{"formula": "diamond cubic elemental silicon", "sg": "Fd-3m, #227", "case": "Li_i–Au_Si complex, charge -2, atom: Au with 4 Si at 2.33 to 2.40 Å and 1 Li at 2.40 Å, part of the defect", "xc": "HSE06 ΔSCF on r²SCAN geometries", "remark": "such values missed their lab check, which had only other elements; the reference defect: the ground state's spin is unsure; one k-point can split like atoms by about 0.3 eV; the frozen core may make Au's shifts too large", "core-level Au 4f binding-energy shift (relative to Au on Si's site at charge -1) [eV]": -1.01}